Computed values

crystal	symmetry	case	method	remark	shortest S nearest-neighbour distance [Å]
Hg₃Cd₂S₂Se₃	Cm	biaxial ε∥ = -3.6%, (100) plane	DFT (r2SCAN)	doubtful	2.515